C4ScTi3 (Pm-3m, no. 221) by DFT-r2SCAN => volume 10.7 Å³ per atom
Pt3SrTl2 (P6/mmm, no. 191) by DFT-r2SCAN => volume 21.7 Å³ per atom
CaH6IrK (F-43m, no. 216) by r2SCAN, for one domain at 0 K => size of the longitudinal piezoelectric coefficient d along c 0.0 pC/N
Li3Se4TiTl (R3m, no. 160) by DFT-r2SCAN => magnetic moment 0.00 μB per atom